First-principles data

[r2SCAN] orthorhombic Pb₃Sr₇N₂ (Pmna, orthorhombic): bulk elastic modulus = 39 GPa
[r2SCAN+rVV10] cubic CdMg₃Te₄ (P4̄3m, cubic): bulk elastic modulus = 40 GPa